{"formula": "a-SiBCN (8 at.% H, Si28B24N54C8H10 supercell)", "case": "reaction B-N + CH3OH → B-OCH3 + H-N of one molecule with one B-N bond, at one 1.46 Å bond picked for a low transition state, with the attacked B bonded to 2 N and 1 C, and the leaving N to 1 B and 2 Si at angles of 109° and 114° to the bond, in the product", "xc": "r2SCAN+rVV10", "remark": "the glass is a bond-switching model; the attacked bond doesn't fully break", "interatomic distance from the attacked B center to the leaving-group N [Å]": 1.72, "separation between the B under attack and the incoming molecule's O [Å]": 1.44, "d(O_molecule–H_transferred) [Å]": 2.35, "distance between the leaving-group nitrogen and the transferring hydrogen [Å]": 1.03}